Task: estimate the HSE06, on the structure from r2SCAN, of the electrons alone, at long wavelengths result for alpha-CaAlF5 in C2/c.
Answer: refractive index n (HSE06) 1.383 and birefringence Δn calculated with HSE06 0.005

Task: estimate the r2SCAN meta-GGA result for GeNSr₃ in Pm-3m.
Answer: enthalpy of formation -0.66 eV per atom

Task: estimate the r2SCAN meta-GGA result for Li₂O₉Si₄ in R3.
Answer: volumetric mass density 2.14 g/cm3, E_hull (compound itself excluded from the hull) 44 meV per atom and cohesive energy of the solid 6.02 eV per atom

Q: What does HSE06 hybrid DFT give for AsRbTeZn₂ in I4mm?
A: The enthalpy of formation is -0.62 eV per atom.

Q: What does r2SCAN meta-GGA give for CeCoSi₃ in I4mm?
A: The largest atom-resolved magnetic moment is 0.65 Bohr magnetons, the magnetization is 0.00 T, the absolute DOS spin polarization at E_F is 0.0 % and the magnetic energy difference ΔE = E_other − E_FM (lowest-energy other order) is -9 meV per magnetic atom.

In the lab, BaO2 (I4/mmm) shows a refractive index of 1.775 (at 589 nm, middle principal value).
Q: What does an independent-particle absorption spectrum (r2SCAN+rVV10, shifted to HSE06's gap) give for tetragonal BaO₂?
A: The Δn at 589 nm is 0.144, the RI at 589 nm is 1.85 and the computed absorption onset offset E_onset − E_g is 1.53 eV.

Q: What does r2SCAN meta-GGA give for NdSi₂Tc₆ in I4/mmm (remark: 4f moments left out)?
A: The net magnetization is 0.00 μB/atom.

Task: estimate the r2SCAN+rVV10 result for Ti₂O₃(OH)₂·2H₂O in C2/m.
Answer: volumetric mass density 2.66 g/cm3, E_hull (compound itself excluded from the hull) 26 meV per atom and cohesive energy of the solid 4.89 eV per atom

Q: What does r2SCAN+rVV10, averaged at 300 K give for TlTaO3 in Pm-3m?
A: The mean hole effective mass m_h* is 0.513 m₀.

Task: estimate the r2SCAN meta-GGA result for CaS₄Tl₂Zr in C2/c.
Answer: m_h* along the heaviest direction 0.66 m₀, energy separation to the next band at the valence band maximum 0.93 eV, smallest vertical gap to the next band up among states near the conduction band edge 0.00 eV, smallest energy separation to the next band among states near the valence band maximum 0.83 eV and mean effective mass m* of the heavier charge carrier 1.94 m₀

Task: estimate the HSE06 hybrid DFT result for In₃NbTe₄ in I-43m.
Answer: computed direct gap E_g^dir 1.26 eV

Q: What does r2SCAN meta-GGA give for Ag₄Cd₂Sr in P4₂/mnm?
A: The net magnetization is 0.00 μB/atom.

Task: estimate the r2SCAN meta-GGA result for NdRe₂Si₂ in Imma.
Answer: enthalpy of formation -0.58 eV per atom

Task: estimate the r2SCAN meta-GGA result for B₇Ru₅ in P-6m2.
Answer: enthalpy of formation -0.36 eV per atom

Task: estimate the HSE06 hybrid DFT result for AlCH in P4/nmm.
Answer: computed direct gap E_g^dir 1.72 eV

Task: estimate the HSE06 hybrid DFT result for H₆Li₂Pt in Fm-3m.
Answer: computed direct gap E_g^dir 5.64 eV

Q: What does HSE06 hybrid DFT give for O₈TaYZr₂ in P2/c?
A: The volume is 11.8 A^3/atom.

Q: What does r2SCAN meta-GGA give for NbO2F in P-6m2?
A: The volume is 16.3 A^3/atom.

Q: What does r2SCAN meta-GGA give for BaGeLi₂O₄ in P6₃cm?
A: The enthalpy of formation is -2.38 eV per atom.

Task: estimate the r2SCAN+D4 result for AtLuO in P2₁/c.
Answer: volumetric mass density 8.92 g/cm3

Task: estimate the DFT (PBE) result for YAu2Al in P63/mmc.
Answer: enthalpy of formation -0.78 eV per atom

Task: estimate the DD-r2SCANH with spin-orbit coupling result for F₄INa in I4/mcm.
Answer: computed VBM–CBM gap 6.55 eV

Task: estimate the DFT (PBEsol) result for Cu₂Li in R-3m.
Answer: ρ_el-ph (T = 300 K, lowest-resistivity direction) 3.62 uOhm cm, ratio of the resistivity along the least conductive direction to that along the most conductive 3.04 and resistivity of a square wire of width 8 nm at 300 K 7.9 uOhm cm

Q: What does an independent-particle absorption spectrum (r2SCAN, shifted to HSE06's gap) give for Ba₁₅Be₄O₁₂Te₇ in P-3m1?
A: The Δn at 589 nm is 0.200, the RI at 589 nm is 2.18 and the computed absorption onset offset E_onset − E_g is 0.19 eV.

Task: estimate the r2SCAN meta-GGA result for CsCN in Pmmn.
Answer: volume 31.5 A^3/atom

Q: What does r2SCAN meta-GGA give for LiPdCu2 in P4/mmm?
A: The net magnetization is 0.00 μB/atom.

Task: estimate the DFT (PBEsol) result for Cl₆LiNa₂Tb in R3.
Answer: volume 24.2 A^3/atom

Task: estimate the r2SCAN+rVV10 result for AgPbBr3 in R3c.
Answer: minimum optical phonon frequency at q = 0 35 cm-1, highest zone-centre vibrational frequency including the LO shift 145 cm-1 and mean polar phonon frequency 68 cm-1

Q: What does r2SCAN meta-GGA give for BaHP in R3m?
A: The enthalpy of formation is -0.91 eV per atom.

Task: estimate the HSE06+D3 result for Br₂Cu₂Hg in I4/mmm.
Answer: computed direct gap E_g^dir 2.75 eV, volumetric mass density 6.68 g/cm3 and E_hull (compound itself excluded from the hull) 132 meV per atom

Task: estimate the r2SCAN meta-GGA result for BeF₄H₂Zn₂ in C2.
Answer: net magnetization 0.00 μB/atom

Task: estimate the r2SCAN+rVV10 with independent particles and HSE06's gap, where absorption reaches 1 per μm result for CuGaO₂ in Pna2₁ (remark: by direct transitions alone, 0.20 eV above the indirect gap).
Answer: optical absorption edge taken at α = 1 μm⁻¹ 1.63 eV